crystal & symmetry & case & method & remark & result \\
\hline
CaMg5La4 & P4/mmm & (101) surface, 15.4 Å thick film & SevenNet-l3i5 (machine-learned potential) & - & surface energy γ 0.54 J/m^2 \\
MnFe2Ni3 & P4/nmm & - & HISS & - & density of states N(E) averaged over approximately EF ± 0.4 eV 0.355 states/eV per atom; spin polarization P close to the Fermi level -49.86 %; highest spin magnetic moment among all atomic sites 3.894 Bohr magnetons \\
BaIr2B2 & I4/mmm & C_B, substitution level 1/10 & vdW-DF & - & density of states N(E) averaged over approximately EF ± 0.4 eV 0.289 states/eV per atom \\
Ti2VSi2Ge & Cmmm & (100) surface, 10.6 Å thick film & HSE06 & doubtful: it includes the strain energy of another functional's geometry & surface energy γ 1.61 J/m^2 \\
K2Fe2AlGaH12 & C2 & - & PBEsol & doubtful & reciprocal of the direction-averaged inverse hole effective mass 6.872 m_0 \\
MnTe2 & P-3m1 & ultrathin sheet, layer count 2 & HSE06 & - & density of states N(E) averaged over approximately EF ± 0.2 eV 0.407 states/eV per atom; spin polarization P close to the Fermi level 78.83 %; highest spin magnetic moment among all atomic sites 4.030 Bohr magnetons \\
Hf3Si2 & P4/mbm & neutral Va_Hf (6-fold site), 30-atom simulation cell & LDA & - & density of states N(E) averaged over approximately EF ± 0.4 eV 0.672 states/eV per atom \\
In2F3 & P-1 & O_F (site 3 of 3), substitution level 1/18 & HSE06 & doubtful: a missing or small moment may come from starting with too little spin, or none & calculated largest energy gap near the Fermi level 0.501 eV; calculated gap between the highest occupied and lowest unoccupied levels 0.000 eV \\
Nb5TiC6 & C2/m & neutral Nb vacancy (site 3 of 3), 36-atom cell, from the pure elements & PBEsol & doubtful & E_f 5.52 eV \\
chalcopyrite ZnSiP2 & - & Mn_Si, substitution level 1/10 & MS-PBEl & - & total spin moment ms of the cell 3 Bohr magnetons; highest spin magnetic moment among all atomic sites 3.284 Bohr magnetons \\
Hf2SSe3 & P2_1/m & ultrathin sheet, 1-layer & HSE06+D3(BJ) & - & EA 4.79 eV \\
Ga5PAs3Sb & Imm2 & (010) surface, 6.1 Å thick film & SCAN+rVV10 & - & VBM depth below vacuum 4.86 eV \\
AgCu8 & R-3 & (0001) surface, 18.8 Å film & PET-OMAD-S (machine-learned potential) & - & surface energy γ 1.68 J/m^2 \\
Y4Pd3Cu & Pmm2 & Sr substituting for Y (next to 7 Pd), 1 in 16 & BEEF-vdW & - & density of states N(E) averaged over approximately EF ± 0.4 eV 0.699 states/eV per atom \\
HfCo2NiSi5 & P3m1 & neutral N_i, 36-atom cell, chemical potentials of the pure elements & MS0 & doubtful: it includes the strain energy of another functional's geometry & E_f -1.08 eV \\
Ti2VGe2 & P4/mbm & (100) surface, 6.5 Å film & PBEsol+DMFT & - & calculated band-gap energy 0.00 eV \\
CaIn2Bi2 & P6_3/mmc & Mg_Ca, substitution level 1/6 & PBEsol & - & calculated gap between the highest occupied and lowest unoccupied levels 0.000 eV \\
CuAlSeTe & Cc & (010) surface, 12.2 Å thick film & HSE06 & - & surface energy γ 0.37 J/m^2 \\
Pd2Sn4Sb & R-3m & Ag substituting for Pd, 1 in 8 & LDA & - & density of states N(E) averaged over approximately EF ± 0.4 eV 0.463 states/eV per atom \\
HfZr6N7 & I4/mmm & - & SCAN & doubtful: it includes the strain energy of another functional's geometry & ΔHf -2.00 eV per atom \\
K2CuVS4 & Fddd & (100) surface, 4.0 Å thick film & r2SCAN & - & mean NN distance 2.431 Å; distance between the top and bottom atomic planes of the slab 4.811 Å; separation of the closest pair of atoms 2.085 Å \\
GaAl2P3 & C222_1 & (110) surface, 15.5 Å thick film & HSE06 & - & surface energy γ 1.66 J/m^2 \\
MgZrCo2 & Fm-3m & (110) surface, 4.3 Å thick film & r2SCAN & - & mean NN distance 2.453 Å; distance between the top and bottom atomic planes of the slab 2.721 Å; separation of the closest pair of atoms 2.386 Å \\
MgCd2Zn3S6 & Cm & - & evGW0@r2SCAN & - & calculated largest energy gap near the Fermi level 3.187 eV; calculated gap between the highest occupied and lowest unoccupied levels 3.187 eV \\